Simulation summary

Calculations on a freestanding sheet of ordered MoS1.5Se0.5 with HSE06 yield a theoretical band gap of 2.05 eV. With r2SCAN, we obtain for MgZn4S5 in R3m (+3% biaxial strain in the (0001) plane) (remark: without LO-TO splitting) a highest zone-center phonon frequency of 382 cm⁻¹. With revPBE, we obtain for zirconium monosilicide in Cmmm a density of states within about 0.2 eV of the Fermi level of 0.469 states/eV per atom and a mean Fermi velocity of 4.360 10⁵ m/s. With PBE, we obtain for Fe3NiP4 in Pm a theoretical band gap of 0.00 eV. With PBE, we obtain for ordered Hf0.25Zr0.25Ti0.5O2 in P-4m2 a theoretical smallest direct gap of 2.499 eV. With LDA, we obtain for cubic perovskite BaNbO3 in Pm-3m a density of states within about 0.2 eV of the Fermi level of 0.248 states/eV per atom. With PBEsol, we obtain for Ge3C in P3m1 a density of states within about 0.2 eV of the Fermi level of 0.221 states/eV per atom, a mean Fermi velocity of 4.611 10⁵ m/s, a shear modulus (Hill average) of 48.46 GPa, a Young's modulus (Hill average) of 124.2 GPa, an elastic constant C11 of 142.1 GPa and an elastic constant C12 of 65.89 GPa. Calculations on a sheet of BiCl3 with PBEsol yield an electron affinity of 4.32 eV. Calculations on NbTi3O8 in P2/m with r2SCAN yield a formation energy of -3.23 eV per atom. Calculations on WReS3Se in P3m1 with LDA yield a density of states within about 0.2 eV of the Fermi level of 0.593 states/eV per atom and a largest spin moment on one atom of 0.005 μB. With PET-MAD-S 1.6 (machine-learned potential), we obtain for CuAu-I ordered InGaAs2 in P-4m2 a volume of 25.6 Å³ per atom. Calculations on ordered Hg0.5Zn0.5S0.5Se0.5 in R3m (-3.6% uniaxial deformation along [0001]) with HSE06 yield a theoretical smallest direct gap of 0.959 eV. With HSE06, we obtain for ordered Sn0.3125Ge0.0625Si0.625 in P2 (+2% equibiaxial strain in (100)) a theoretical smallest direct gap of 0.323 eV. With PET-MAD-S 1.6 (machine-learned potential), we obtain for L12 Pt3In a longitudinal speed of sound in a polycrystal of 3.832 km/s, a transverse speed of sound in a polycrystal of 1.886 km/s and an elastic Debye temperature of 249.2 K. When it is measured, the Debye temperature is 272 K (Cu3Au type, calorimetric, extrapolated to 0 K). Calculations on ordered Ge1.5Sn1.5N4 in P-6 (10 GPa) with PBE yield a theoretical band gap of 0.92 eV. Calculations on ordered Zr0.5Hf0.5N in P4/mmm with PBEsol (remark: without LO-TO splitting) yield a highest zone-center phonon frequency of 526 cm⁻¹.